rVV10 gives chlorothiazide (C7H6ClN3O4S2) in P1, triclinic (remark: doubtful: the cell isn't fully relaxed) a hole eff. mass (directional harmonic avg.) of 5.509 mₑ.

PET-MAD-S 1.6 (machine-learned potential) predicts that chalcopyrite cadmium silicon arsenide has a volume per atom of 24.0 Å³ per atom.

mBEEF predicts that YCoGa5 in P4/mmm has a DOS within ~0.2 eV of EF of 0.267 states/eV per atom.

PBEsol+D3(BJ) gives C8H20AsLiO4 in C2/c, monoclinic (under an applied pressure of 3 GPa) a largest single-site spin moment (m_max) of 0.724 μ_B.

PBEsol gives ordered In0.5Ga0.5Te in I4/mcm, tetragonal a C44 of 20.61 GPa, an isotropic Poisson ratio (VRH) of 0.237, a polycrystalline longitudinal sound velocity of 2.877 km s⁻¹, a speed of sound (shear waves, polycrystal) of 1.690 km s⁻¹ and a Debye characteristic temperature from elastic data of 182.8 K.

r2SCAN predicts that AsHSr in R3m, rhombohedral ((0001)-plane biaxial strain: -0.75%) has a photon energy at which the absorption coefficient reaches 10 μm⁻¹ of 2.182 eV, a reflectance (589 nm) of 28.49 %, a n at 589 nm of 3.248, a k (589 nm) of 0.351, a n at 193 nm of 1.975 and a k (193 nm) of 1.915.

r2SCAN predicts that NbTiN in P4/nmm (on the lattice of NbCrN) (remark: doubtful) has a C33 of 127.3 GPa.

vdW-DF2 gives Ag2AuSn4 in C2/m, monoclinic ((001)-plane biaxial strain: +1.5%) a DOS within ~0.2 eV of EF of 0.409 states/eV per atom.